- Ca2 In3 [Fdd2]: r2SCAN volume per atom 28.3 A^3/atom
- Ca3Pd2Au7 [R-3m]: r2SCAN volume per atom 20.3 A^3/atom
- La2Cu2I [P-6m2]: r²SCAN+rVV10 volume per atom 27.1 A^3/atom
- Al2 Pd1 [I4/mmm]: r2SCAN volume per atom 14.9 A^3/atom
- In3 O8 Pb1 Rb3 [R3̄m]: r2SCAN volume per atom 16.6 A^3/atom
- Mg14ZnVO16 [P4/mmm]: r²SCAN+U volume per atom 9.4 A^3/atom
- Nb2V3Si [R-3m]: r2SCAN volume per atom 14.7 A^3/atom
- Y8Si3SeS4 [R-3m]: r2SCAN volume per atom 23.2 A^3/atom
- Co6 Ge2 P1 [P6̄2m]: r2SCAN volume per atom 11.5 A^3/atom
- Au8 Bi1 Sr3 [R3m]: r2SCAN volume per atom 22.6 A^3/atom
- Cu2PdAlSe4 [I-42m]: r2SCAN volume per atom 21.6 A^3/atom
- Al1 B4 Nb5 Ru10 [P4/m]: r2SCAN volume per atom 13.0 A^3/atom
- (NH₄)₃KCu₂Cl₈·4H₂O [P4̄]: r²SCAN+rVV10 volume per atom 11.5 A^3/atom
- Co2 Ru1 Sc4 [R3̄m]: r2SCAN volume per atom 17.5 A^3/atom
- sodium dineptunate [C2/m]: r²SCAN+U volume per atom 14.2 A^3/atom
- Ir2 Mg2 Pt1 Y3 Zn1 [Amm2]: r2SCAN volume per atom 20.1 A^3/atom
- Sr2ScGaO5 [Cmc21]: r2SCAN volume per atom 13.6 A^3/atom
- H3 O3 Pm1 [P6₃/m]: r2SCAN volume per atom 9.3 A^3/atom
- pseudo-scheelite caesium perrhenate: r2SCAN volume per atom 20.6 A^3/atom
- BaSrO2 [R-3m]: r2SCAN volume per atom 19.1 A^3/atom
- Ba4Sn2O [P21/m]: r2SCAN volume per atom 39.4 A^3/atom
- V2Mn12P7 [P-6]: r2SCAN volume per atom 12.5 A^3/atom
- BaTeCl6 [C2/m]: r²SCAN+rVV10 volume per atom 28.2 A^3/atom
- Mg2 Rh3 Zr2 [R3̄m]: r2SCAN volume per atom 18.3 A^3/atom